Crystal  System  Theory  Remark  Mean pre-modification ICOHP of the unbroken back bonds to Zn for a lifted surface O atom that binds 1 added H [eV]
rearranged fluorinated (10-10)-oriented wurtzite ZnO surface with F, after adsorption of 6.0 × 10¹⁴ HF molecules/cm²  1.34 nm² cell  r²SCAN+rVV10  a rebuilt layer, which a real surface needn't reach; from a provisional projection  -2.06